DFT results

One impact of a neutral 25 eV He atom on clean W(100) (normally incident, aimed 1.21 Å from one top-layer W atom and 1.58 Å from another, substrate temperature 0 K, depths relative to the highest substrate atom, negative above it) was studied in r²SCAN molecular dynamics (remark: one trajectory, not a mean), where its E_kin of the projectile at 340.9 fs equals 0.64 eV.

One impact of a neutral 25 eV Ar atom on initially bare monoclinic HfO2(-111), after adding 10.7 HCl per nm² (incident along the normal, on a line that passes 1.65 Å from Cl 1.4 Å below the top and 0.67 Å from H 4.0 Å below the top, slab at 0 K, depths below the host's highest atom, negative above it) was studied in r²SCAN molecular dynamics (remark: the total energy wasn't well conserved; one trajectory, not a mean), where its E_kin of the projectile at 36.9 fs equals 24.42 eV, its E_kin of the projectile at 42.9 fs equals 23.65 eV, its E_kin of the projectile at 79.1 fs equals 9.61 eV, its E_kin of the projectile at 183.7 fs equals 1.33 eV, its E_kin of the projectile at 365.9 fs equals 1.29 eV and its E_kin of the projectile at 504 fs equals 1.45 eV.

One impact of a neutral 15 eV Ar atom on bare Si0.5Ge0.5(100), with buckled dimers (p(2×2)) (incident along the normal, on a line that passes 0.80 Å from Ge at the top and 1.81 Å from Ge 1.5 Å below the top, slab at 0 K, depths below the host's highest atom, negative above it) was studied in r²SCAN molecular dynamics (remark: one trajectory, not a mean), where its E_kin of the projectile at 1.3 fs equals 15.00 eV, its E_kin of the projectile at 8.9 fs equals 14.88 eV, its E_kin of the projectile at 16.7 fs equals 14.19 eV, its E_kin of the projectile at 24.8 fs equals 11.42 eV, its E_kin of the projectile at 34.8 fs equals 4.78 eV and its E_kin of the projectile at 37.2 fs equals 4.01 eV.

One impact of a neutral 25 eV Kr atom on pristine (100) facet of TiN (at normal incidence, aim 0.1 Å from the highest Ti, passing 0.10 Å from Ti at depth 0.2 Å and 0.10 Å from N at depth 2.2 Å, slab at T = 0 K, depths relative to the highest host atom (positive below, negative above)) was studied in r²SCAN molecular dynamics (remark: one trajectory, not a mean), where its E_kin of the projectile at 1.3 fs equals 25.03 eV, its E_kin of the projectile at 9.8 fs equals 25.03 eV, its E_kin of the projectile at 18.4 fs equals 25.00 eV, its E_kin of the projectile at 27 fs equals 24.25 eV, its E_kin of the projectile at 36.1 fs equals 16.78 eV and its E_kin of the projectile at 40.5 fs equals 8.74 eV.